## InAlSb2 (space group P-4m2), +0.8% biaxial strain in the (001) plane
HSE06 results
length of lattice vector a: 4.529 Å
c-axis lattice parameter: 12.61 Å
density: 4.948 g cm⁻³
avg. NN distance r_NN: 2.743 Å
minimum first-shell distance around Al: 2.699 Å
longest Al–neighbour distance in the first coordination sphere: 2.709 Å

## AsBe2PSr (space group No. 107)
HSE06 results
length of lattice vector a: 3.722 Å
c-axis lattice parameter: 12.66 Å
density: 4.004 g cm⁻³
avg. NN distance r_NN: 2.445 Å